First-principles data

r2SCAN meta-GGA predicts that ScCoPdIn (F-43m) has a ⟨q<sub>Bader</sub>⟩(Sc) of 1.56 e, a ⟨q<sub>Bader</sub>⟩(Co) of -0.46 e, a ⟨q<sub>Bader</sub>⟩(Pd) of -1.19 e and a ⟨q<sub>Bader</sub>⟩(In) of 0.08 e.
r2SCAN+rVV10 gives monoclinic C<sub>12</sub>H<sub>10</sub>MgO<sub>5</sub>S (C2/c) a ⟨q<sub>Bader</sub>⟩(Mg) of 1.77 e, a ⟨q<sub>Bader</sub>⟩(H) of 0.18 e, a ⟨q<sub>Bader</sub>⟩(C) of 0.06 e, a ⟨q<sub>Bader</sub>⟩(O) of -1.39 e and a ⟨q<sub>Bader</sub>⟩(S) of 2.61 e.
r2SCAN meta-GGA gives tetragonal NbTa<sub>8</sub> (I4/mmm) a ⟨q<sub>Bader</sub>⟩(Ta) of -0.02 e and a ⟨q<sub>Bader</sub>⟩(Nb) of 0.13 e.
r2SCAN+rVV10 predicts that tetragonal GaBa<sub>4</sub>Sb<sub>4</sub> (P4<sub>2</sub>/nmc) has a ⟨q<sub>Bader</sub>⟩(Ba) of 1.31 e, a ⟨q<sub>Bader</sub>⟩(Ga) of 0.12 e and a ⟨q<sub>Bader</sub>⟩(Sb) of -1.33 e.
r2SCAN meta-GGA predicts that CaRh2P2 (P3221) has a ⟨q<sub>Bader</sub>⟩(Ca) of 1.46 e, a ⟨q<sub>Bader</sub>⟩(Rh) of -0.34 e and a ⟨q<sub>Bader</sub>⟩(P) of -0.38 e.
r2SCAN+rVV10 predicts that orthorhombic C<sub>2</sub>H<sub>2</sub>Cs<sub>2</sub>N<sub>10</sub> (P2<sub>1</sub>2<sub>1</sub>2<sub>1</sub>) has a ⟨q<sub>Bader</sub>⟩(Cs) of 0.89 e, a ⟨q<sub>Bader</sub>⟩(C) of 1.48 e, a ⟨q<sub>Bader</sub>⟩(N) of -0.57 e and a ⟨q<sub>Bader</sub>⟩(H) of 0.46 e.
r2SCAN+U predicts that rhombohedral AcCo<sub>3</sub>Tl<sub>2</sub>F<sub>12</sub> (R-3) has a ⟨q<sub>Bader</sub>⟩(Tl) of 0.91 e, a ⟨q<sub>Bader</sub>⟩(Co) of 1.71 e, a ⟨q<sub>Bader</sub>⟩(Ac) of 2.50 e and a ⟨q<sub>Bader</sub>⟩(F) of -0.79 e.
r2SCAN+rVV10 predicts that triclinic Sr<sub>2</sub>C<sub>2</sub>I (P-1) has a ⟨q<sub>Bader</sub>⟩(Sr) of 1.45 e, a ⟨q<sub>Bader</sub>⟩(C) of -1.01 e and a ⟨q<sub>Bader</sub>⟩(I) of -0.87 e.
r2SCAN+rVV10 gives orthorhombic BiHf (Pmmn) a ⟨q<sub>Bader</sub>⟩(Hf) of 0.81 e and a ⟨q<sub>Bader</sub>⟩(Bi) of -0.81 e.
r2SCAN+rVV10 gives Sr5As3F (I4/mcm) a ⟨q<sub>Bader</sub>⟩(Sr) of 1.41 e, a ⟨q<sub>Bader</sub>⟩(As) of -2.05 e and a ⟨q<sub>Bader</sub>⟩(F) of -0.90 e.
r2SCAN meta-GGA gives orthorhombic In<sub>2</sub>CuBa (Cmcm) a ⟨q<sub>Bader</sub>⟩(Ba) of 1.21 e, a ⟨q<sub>Bader</sub>⟩(Cu) of -0.51 e and a ⟨q<sub>Bader</sub>⟩(In) of -0.35 e.
r2SCAN meta-GGA predicts that tetragonal GaAg<sub>3</sub>Sr (I4mm) has a ⟨q<sub>Bader</sub>⟩(Sr) of 1.43 e, a ⟨q<sub>Bader</sub>⟩(Ag) of -0.46 e and a ⟨q<sub>Bader</sub>⟩(Ga) of -0.05 e.